DFT results

Within ωB97M-V//ωB97X-D3(BJ), the gas-phase dissociation 4-NCC6H4NH2⁺ → C6H6N⁺ (SMILES Nc1cc[c]cc1) + CN (parent molecule: 4-aminobenzonitrile) (remark: not checked against measurements) is found to have an energy of dissociation at 0 K of 5.62 eV. Within ωB97M-V//ωB97X-D3(BJ), the gas-phase dissociation InMe(OH)2⁻ → In(OH)2 + CH3⁻ (remark: not checked against measurements) is found to have an energy of dissociation at 0 K of 3.40 eV. the splitting of Co(OH)2⁺ in vacuum into neutral Co(OH) and the OH cation was studied in ωB97M-V//ωB97X-D3(BJ) (remark: not checked against measurements; spin-contaminated), where its energy of dissociation at 0 K equals 7.73 eV. Within ωB97M-V//ωB97X-D3(BJ), cleavage of free AlCl2(NH3)⁺ into AlCl(NH3) and Cl with the charge retained on the Cl fragment (remark: not checked against measurements) is found to have an energy of dissociation at 0 K of 10.53 eV. Within ωB97M-V//ωB97X-D3(BJ), the gas-phase dissociation Zr(NMe2)(OH)2⁺ → Zr(NMe2)(OH) + OH⁺ (remark: not checked against measurements; a ground state's spin is unsure; spin-contaminated) is found to have an energy of dissociation at 0 K of 12.82 eV. Within ωB97M-V//ωB97X-D3(BJ), the gas-phase dissociation Mg(vinyl)2⁺ → Mg(vinyl) + C2H3⁺ (remark: not checked against measurements) is found to have an energy of dissociation at 0 K of 3.16 eV. Within ωB97M-V//ωB97X-D3(BJ), the gas-phase dissociation TaF5(py)⁺ → TaF5 + pyridine⁺ (py: pyridine) (remark: not checked against measurements) is found to have an energy of dissociation at 0 K of 0.32 eV. the gas-phase dissociation AlMe2(OSiH3)⁻ → AlMe2⁻ + SiH3O was studied in ωB97M-V//ωB97X-D3(BJ) (remark: not checked against measurements), where its energy of dissociation at 0 K equals 5.02 eV. the gas-phase dissociation Nb(NtBu)H⁺ → NbH + NtBu⁺ (rearranged) was studied in ωB97M-V//ωB97X-D3(BJ) (remark: not checked against measurements; unsure, as CCSD(T) disagrees), where its energy of dissociation at 0 K equals 4.76 eV. Within ωB97M-V//ωB97X-D3(BJ), the gas-phase dissociation Sn(O2CH)2⁻ (rearranged) → Sn(O2CH) + O2CH⁻ (remark: not checked against measurements) is found to have an energy of dissociation at 0 K of 1.77 eV. Within ωB97M-V//ωB97X-D3(BJ), the gas-phase dissociation ZrCl3(OiPr)⁺ → ZrCl3 + OiPr⁺ (rearranged) (remark: not checked against measurements) is found to have an energy of dissociation at 0 K of 0.53 eV. Within ωB97M-V//ωB97X-D3(BJ), the gas-phase dissociation MoO(Me-amd)2⁺ → MoO(Me-amd) + Me-amd⁺ (rearranged) (Me-amd: N,N'-dimethylacetamidinato) (remark: not checked against measurements) is found to have an energy of dissociation at 0 K of 7.12 eV. the gas-phase dissociation In(C5Me5)Me⁻ (rearranged) → In(C5Me5) + CH3⁻ was studied in ωB97M-V//ωB97X-D3(BJ) (remark: not checked against measurements; a structure keeps a stray imaginary mode), where its energy of dissociation at 0 K equals 1.93 eV. the gas-phase dissociation CF3CH=CHF⁺ → CF3CHCH + F⁺ (parent molecule: (E)-1,3,3,3-tetrafluoropropene) was studied in ωB97M-V//ωB97X-D3(BJ) (remark: not checked against measurements), where its energy of dissociation at 0 K equals 12.13 eV. cleavage of free HCNH⁺ into HCN and H with the charge retained on the H fragment (parent molecule: iminomethyl radical) was studied in ωB97M-V//ωB97X-D3(BJ) (remark: not checked against measurements), where its energy of dissociation at 0 K equals 7.20 eV. Within ωB97M-V//ωB97X-D3(BJ), the gas-phase dissociation CF3CH2OCF2CHF2⁺ → CHF2CF2OCHCF3⁺ + H (parent molecule: 1,1,2,2-tetrafluoroethyl 2,2,2-trifluoroethyl ether) (remark: not checked against measurements) is found to have an energy of dissociation at 0 K of 1.48 eV.